{"compound": "Cd4Ag5Mg", "space_group": "No. 123", "system": "-3% biaxial strain in the (110) plane, other dimensions held", "method": "PET-OMAD-S (machine-learned potential)", "energy relative to the unstrained structure [meV atom⁻¹]": 22.88, "direction-averaged in-plane stress σ_ip (positive for tension) [GPa]": -7.479}
{"compound": "RuMgSb2", "space_group": "No. 160", "method": "PBE", "theoretical density [g/cc]": 6.064, "average nearest-neighbor distance ⟨d_NN⟩ [Å]": 2.679, "lattice parameter a [Å]": 4.243, "lattice parameter c [Å]": 19.43, "average first-shell bond length around the Sb site [Å]": 2.750}
{"compound": "TeI", "system": "sheet, +1.5% biaxial strain in its plane", "method": "HSE06@PBE", "calculated E_g^dir [eV]": 1.531}
{"compound": "LiSbSe2", "space_group": "No. 8", "system": "+3% biaxial strain in the (001) plane", "method": "GW (G0W0 from PBE)", "remark": "doubtful: the step to a band edge, which was taken from another method's bands, may not hold here", "calculated E_g^dir [eV]": 0.387}
{"compound": "Pb3Cd3S5Se", "space_group": "No. 156", "method": "MACE-MPA-0 (machine-learned potential)", "mean atomic volume [Å^3/atom]": 31.2}
{"compound": "Zn2Mg3O5", "space_group": "No. 139", "system": "at 20 GPa", "method": "LDA", "calculated electronic band gap [eV]": 3.02}
{"compound": "Nb2Ti5C3N4", "space_group": "No. 160", "method": "PBE", "mean density of states in a window of roughly ±0.4 eV centred on E_F [states/eV per atom]": 0.350}
{"compound": "GaScY2N4", "space_group": "No. 160", "method": "MACE-MPA-0 (machine-learned potential)", "c44 [GPa]": 80.50, "Poisson's ratio ν_H in the Hill approximation": 0.297, "polycrystalline P-wave velocity [km/s]": 7.014, "polycrystalline shear wave velocity [km/s]": 3.767, "Debye temperature from elastic constants [K]": 537.6}
{"compound": "WReS2Se2", "space_group": "P3m1", "method": "optB88-vdW", "mean atomic volume [Å^3/atom]": 19.8}
{"compound": "Ga2PtRh", "space_group": "No. 123", "method": "PBE", "remark": "doubtful: it includes the strain energy of another functional's geometry", "formation energy from the elements [eV/atom]": -0.56}
{"compound": "MnFeNi6", "space_group": "P4/mmm", "system": "+3.6% biaxial strain in the (110) plane, other dimensions held", "method": "PBEsol", "calculated electronic band gap [eV]": 0.00}
{"compound": "CdFe5O8", "space_group": "No. 216", "method": "PBE", "theoretical density [g/cc]": 5.377, "average nearest-neighbor distance ⟨d_NN⟩ [Å]": 1.998, "lattice parameter a [Å]": 8.626, "average Cd-site bond length (4 nearest neighbors) [Å]": 2.116}
{"compound": "VTaO5", "space_group": "No. 65", "system": "on the lattice of TaNbO5", "method": "PBEsol", "mean density of states in a window of roughly ±0.4 eV centred on E_F [states/eV per atom]": 0.210}
{"compound": "Cr2CdSe4 spinel", "method": "WC", "highest spin magnetic moment among all atomic sites [Bohr magnetons]": 2.901}
{"compound": "CuAuO2", "space_group": "P-3m1", "method": "PBEsol", "remark": "doubtful", "lattice parameter c [Å]": 6.075}
{"compound": "PbSiGe2", "space_group": "P-4m2", "method": "SevenNet-l3i5 (machine-learned potential)", "mean atomic volume [Å^3/atom]": 27.0}
{"compound": "ZrAl2SrO6", "space_group": "No. 121", "system": "at 10 GPa", "method": "PBEsol", "hole effective mass (harmonic mean over directions) [m_e]": 0.950}
{"compound": "CoNiGeSi", "space_group": "Pmc21", "system": "-4.5% uniaxial strain along [100]", "method": "rev-vdW-DF2", "mean density of states in a window of roughly ±0.2 eV centred on E_F [states/eV per atom]": 0.371}
{"compound": "Sc3AlN4", "space_group": "I4/mmm", "system": "+0.5% biaxial strain in the (001) plane", "method": "PBEsol", "lowest ω_opt(Γ) (< 0 if imaginary) [cm-1]": 33.68}
{"compound": "WRe3S3Se5", "space_group": "Pm", "method": "PBE+D3(BJ)", "formation energy from the elements [eV/atom]": -0.37}
{"compound": "WMoSe3Te", "system": "sheet", "method": "LDA", "remark": "doubtful", "ionization energy [eV]": 5.57}
{"compound": "Al2GaN3", "space_group": "No. 21", "system": "at 7.5 GPa", "method": "r2SCAN", "largest Ga–ligand distance in the first coordination shell [Å]": 1.931, "volume change [%]": -3.330}
{"compound": "TiZrSiGe", "space_group": "No. 6", "system": "at 4 GPa", "method": "PBEsol", "mean density of states in a window of roughly ±0.2 eV centred on E_F [states/eV per atom]": 0.521}
{"compound": "MoTiSr2O6", "space_group": "No. 87", "method": "PBEsol", "mean atomic volume [Å^3/atom]": 12.1}
{"compound": "Sb2AlNP2", "space_group": "No. 156", "method": "PBE", "lowest ω_opt(Γ) (< 0 if imaginary) [cm-1]": 26.54}
{"compound": "cubic CdF2", "system": "at 4 GPa", "method": "rSCAN", "hole effective mass (harmonic mean over directions) [m_e]": 2.728}
{"compound": "W2NbTa", "space_group": "No. 216", "system": "at 12 GPa", "method": "PBEsol", "lowest ω_opt(Γ) (< 0 if imaginary) [cm-1]": 177.4}
{"compound": "Zn2PBr", "system": "two-dimensional structure", "method": "PBEsol", "lattice parameter a [Å]": 3.953, "average nearest-neighbor distance ⟨d_NN⟩ [Å]": 2.353, "thickness d from the bottommost to the topmost atom [Å]": 3.629}
{"compound": "Pb4GeSn3", "space_group": "No. 3", "method": "LDA", "mean density of states in a window of roughly ±0.2 eV centred on E_F [states/eV per atom]": 0.126}
{"compound": "NaBiTi2O6", "space_group": "P4/mmm", "method": "SevenNet-l3i5 (machine-learned potential)", "c44 [GPa]": 68.12, "Poisson's ratio ν_H in the Hill approximation": 0.316, "polycrystalline P-wave velocity [km/s]": 6.900, "polycrystalline shear wave velocity [km/s]": 3.580, "Debye temperature from elastic constants [K]": 523.1}
{"compound": "rock-salt PbSe", "space_group": "Fm-3m", "method": "MS2", "formation energy from the elements [eV/atom]": -0.51, "experiment": "formation enthalpy -102.9 kJ/mol, or -0.5332 eV/atom (298 K)"}
{"compound": "In2AlB3N6", "space_group": "P3m1", "method": "r2SCAN+D3(BJ)", "mean atomic volume [Å^3/atom]": 10.8}